Q: What does DFT-PBE give for a neutral Hf vacancy in a sheet of HfS2 (36-atom cell, Hf-rich) (remark: doubtful: it includes the strain energy of another functional's geometry)?
A: The E_form is 6.5 eV.

Task: estimate the DFT-r2SCAN result for a neutral Pt-site vacancy (V(Pt)) (next to 11 Pt and 1 Ti) in TiPt8 (I4/mmm) (27-atom cell, Pt-rich) (remark: doubtful: it includes the strain energy of another functional's geometry).
Answer: E_form 1.6 eV

Q: What does PBEsol+D3 give for a neutral O-site vacancy (V(O)) (next to 3 Al and 1 Cu) in AuCuAl2O4 (P-6m2) (32-atom cell, from the pure elements)?
A: The E_form is 5.9 eV.

Q: What does DFT (LDA) give for neutral B at an interstitial site (B(i)) in ordered W0.6Mo0.4N (Cm) (30-atom cell, from the pure elements) (remark: doubtful: it includes the strain energy of another functional's geometry)?
A: The E_form is 2.2 eV.